Calculated properties

Task: estimate the EAM (force field) result for Pd₃PtNi₆ (Cm, no. 8) (Cm ordered phase, 41% dissimilar pairs).
Answer: transverse speed of sound in a polycrystal 2.046 km/s and elastic Debye temperature 295.9 K

Task: estimate the r2SCAN result for Sc₂FeZn₄Ge₂ (I4/mmm, no. 139).
Answer: transverse speed of sound in a polycrystal 2.917 km/s and elastic Debye temperature 376.3 K

Q: What does r2SCAN give for BaSr2CdTe4 (P2/m)?
A: The transverse speed of sound in a polycrystal is 1.491 km/s and the elastic Debye temperature is 149.3 K.

Task: estimate the PBEsol result for NbNi₂ (Immm, no. 71).
Answer: transverse speed of sound in a polycrystal 2.719 km/s and elastic Debye temperature 391.4 K

Task: estimate the PBEsol result for MoN (molybdenum mononitride) (Pnma, no. 62).
Answer: transverse speed of sound in a polycrystal 4.974 km/s and elastic Debye temperature 766.3 K

Q: What does r2SCAN give for Nb₃Cu (Cmmm, no. 65) (fixed V₃Cu cell)?
A: The transverse speed of sound in a polycrystal is 3.424 km/s and the elastic Debye temperature is 491.1 K.

Task: estimate the r2SCAN result for Ga₅PAs₂Sb₂ (I-4m2, no. 119).
Answer: transverse speed of sound in a polycrystal 2.836 km/s and elastic Debye temperature 321.9 K

Task: estimate the SevenNet-l3i5 (machine-learned potential) result for PdSn₃P₄ (Pc, no. 7).
Answer: transverse speed of sound in a polycrystal 1.514 km/s and elastic Debye temperature 175.0 K

Q: What does MACE-MPA-0 (machine-learned potential) give for Ag2Sb2MnSe6 (C2/c)?
A: The transverse speed of sound in a polycrystal is 1.463 km/s and the elastic Debye temperature is 165.8 K.

Q: What does PBEsol give for Ta2Cd (Fmmm)?
A: The transverse speed of sound in a polycrystal is 2.120 km/s and the elastic Debye temperature is 268.3 K.

Task: estimate the r2SCAN result for Co₄AgNi (P-6m2, no. 187).
Answer: transverse speed of sound in a polycrystal 2.850 km/s and elastic Debye temperature 416.7 K

Task: estimate the PET-OMAD-S (machine-learned potential) result for NaZn2AlSe4 (P1).
Answer: transverse speed of sound in a polycrystal 1.788 km/s and elastic Debye temperature 206.8 K

Q: What does r2SCAN give for Ga₃Al₂As₂Sb₃ (I-4m2, no. 119)?
A: The transverse speed of sound in a polycrystal is 2.756 km/s and the elastic Debye temperature is 305.6 K.

Task: estimate the PBEsol result for Cs₂NiBr₅ (P4/mmm, no. 123).
Answer: transverse speed of sound in a polycrystal 1.373 km/s and elastic Debye temperature 138.2 K

Q: What does Stillinger-Weber (force field) give for Hg₄SSe₂Te (C2, no. 5)?
A: The transverse speed of sound in a polycrystal is 1.504 km/s and the elastic Debye temperature is 164.4 K.

Task: estimate the PBEsol result for RbFeCl3 (Pm-3m).
Answer: transverse speed of sound in a polycrystal 2.453 km/s and elastic Debye temperature 286.8 K

Q: What does PBEsol give for HfCr₄Ga₃ (P4/mmm, no. 123)?
A: The transverse speed of sound in a polycrystal is 2.820 km/s and the elastic Debye temperature is 386.3 K.

Task: estimate the PBEsol result for Ti₂MoIr₂CoAl₂ (P-4m2, no. 115).
Answer: transverse speed of sound in a polycrystal 2.967 km/s and elastic Debye temperature 412.3 K

Q: What does MACE-MPA-0 (machine-learned potential) give for Cu3AgO4 (Pmmm)?
A: The transverse speed of sound in a polycrystal is 1.859 km/s and the elastic Debye temperature is 274.1 K.

Task: estimate the PBEsol result for Mg₃LuSc₂N₃O₃ (C2/m, no. 12).
Answer: transverse speed of sound in a polycrystal 5.012 km/s and elastic Debye temperature 742.7 K

Task: estimate the r2SCAN result for BeGePSb (Cc, no. 9).
Answer: transverse speed of sound in a polycrystal 3.420 km/s and elastic Debye temperature 407.1 K

Q: What does MACE-MPA-0 (machine-learned potential) give for In₂SnGeTe₄ (P1, no. 1)?
A: The transverse speed of sound in a polycrystal is 1.658 km/s and the elastic Debye temperature is 176.7 K.

Q: What does EAM (force field) give for Ag₂AuCu₅ (Immm, no. 71)?
A: The transverse speed of sound in a polycrystal is 1.533 km/s and the elastic Debye temperature is 213.6 K.

Task: estimate the r2SCAN result for Y2AlSi (Amm2).
Answer: transverse speed of sound in a polycrystal 3.715 km/s and elastic Debye temperature 427.0 K